Calculated properties

Co65Zr13B22 amorphous alloy / DFT (r2SCAN) (remark: a learned potential made the glass; this method failed its lab check) / vibrational thermal conductivity at room temperature 0.79 W/m·K
Co66Ta12B22 amorphous alloy / DFT (r2SCAN) (remark: a learned potential made the glass; this method failed its lab check) / vibrational thermal conductivity at room temperature 0.70 W/m·K
amorphous Ni81P19 / DFT (r2SCAN) (remark: a learned potential made the glass; this method failed its lab check) / vibrational thermal conductivity at room temperature 0.94 W/m·K
Co51Fe17B32 amorphous alloy / DFT (r2SCAN) (remark: a learned potential made the glass; this method failed its lab check) / vibrational thermal conductivity at room temperature 0.89 W/m·K
Fe68Nb12Co8B12 amorphous alloy / DFT (r2SCAN) (remark: a learned potential made the glass; this method failed its lab check) / vibrational thermal conductivity at room temperature 0.88 W/m·K
Fe80Si8B12 amorphous alloy / DFT (r2SCAN) (remark: a learned potential made the glass; this method failed its lab check) / vibrational thermal conductivity at room temperature 0.90 W/m·K
Co79Zr13Si8 amorphous alloy / DFT (r2SCAN) (remark: a learned potential made the glass; this method failed its lab check) / vibrational thermal conductivity at room temperature 0.82 W/m·K